DFT results

FeNi2 (I4/mmm), chromium replacing iron (CrFe), 1 in 9 by DFT-PBEsol (remark: doubtful) => substitution energy E_sub 0.1 eV
Ga4Se3S (Cm) by r²SCAN+D3(BJ) => calculated band gap 1.6 eV
HfTi2NbN4 (P3m1) by DFT-PBEsol => electronic DOS in a window of about ±0.4 eV centered on the Fermi energy 0.392 states/eV per atom
ordered Mg0.875Zn0.125O (C2/m), neutral vacant oxygen site (VO) (site 4 of 4), 32-atom cell, from the pure elements by DFT-PBE => defect formation energy 5.8 eV
Ag3Cu2Cl5 (C2/m) by MACE-MPA-0 (machine-learned potential) => volume 25 Å³ per atom
(100)-oriented Cd3F2Br4 surface (I4/mmm), 11.9 Å film by DFT-PBEsol => mean nearest-neighbour distance 2.398 angstrom, distance between the top and bottom atomic planes of the slab 11.64 angstrom, shortest nearest-neighbor distance 2.031 angstrom
TlGaSe2 (I4/mcm), (100) surface, 11.7 Å film by DFT (LDA) => mean nearest-neighbour distance 2.602 angstrom, distance between the top and bottom atomic planes of the slab 10.31 angstrom, shortest nearest-neighbor distance 2.390 angstrom
(001)-oriented tetragonal BaO2 surface (I4/mmm), 10.3 Å film by DFT-PBE => calculated min. direct gap 2.310 eV